First-principles data

- orthorhombic SrAg₃Al₂ [Cmcm], neutral interstitial nitrogen atom (Nᵢ), calculated in a cell of 24 atoms: SCAN+rVV10 density of states within about 0.4 eV of the Fermi energy 0.327 states/eV per atom
- W2Fe3Si [P63/mmc], Hf substituting for W, 25% Hf: v2-sregTM density of states within about 0.4 eV of the Fermi energy 0.860 states/eV per atom, spin polarisation in the vicinity of the Fermi level -14.89 %, total spin magnetic moment of the cell 9.442 μ_B, largest local magnetic moment (spin contribution) 1.636 μ_B
- tetragonal TiPd₂ [I4/mmm]: DFT-LDA density of states within about 0.4 eV of the Fermi energy 0.671 states/eV per atom
- Nb8W2Mo [C2/m]: r²SCAN density of states within about 0.4 eV of the Fermi energy 0.963 states/eV per atom